First-principles data

HSE06 on r²SCAN geometries gives MgZnO2 (Pmc21) with Ga on 12.5% of the Mg sites (2.6×10²¹ cm⁻³) (ordered alloy, periodic array of neutral dopants, at the undoped r2SCAN lattice, no spin-orbit coupling) (remark: this method missed its lab check) an optical effective mass along a (undoped host with as many electrons in rigid bands) of 0.567 m_e, an optical effective mass along b (undoped host with as many electrons in rigid bands) of 0.584 m_e and an optical effective mass along c (undoped host with as many electrons in rigid bands) of 0.574 m_e.
LAK on r²SCAN geometries gives substitutionally Sb-doped MgZnO2 (Pmc21), Sb_Zn on 3.12% of the Zn sites, 6.6×10²⁰ cm⁻³ (ordered alloy host, neutral periodic dopants, undoped r2SCAN lattice kept, Wyckoff site symmetry m, no SOC) (remark: the same calculation in HSE06 missed its lab check; another form is close in energy, and other methods may prefer it) an optical effective mass along a (undoped host with as many electrons in rigid bands) of 0.432 m_e, an optical effective mass along b (undoped host with as many electrons in rigid bands) of 0.449 m_e and an optical effective mass along c (undoped host with as many electrons in rigid bands) of 0.442 m_e.